DFT results

wurtzite AlN with Hf on 4.17% of the cation sites and C on 4.17% of the anion sites, stress-free, one quasi-random Al46Hf2C2N46 cell, uniform polarization reversal through the layered hexagonal structure | r2SCAN meta-GGA (remark: the same calculation in r2SCAN+rVV10 missed its lab check; real films switch at far lower fields) | intrinsic coercive field from the path's steepest slope (forward) 29.0 MV/cm | intrinsic coercive field from the path's steepest slope (backward) 28.0 MV/cm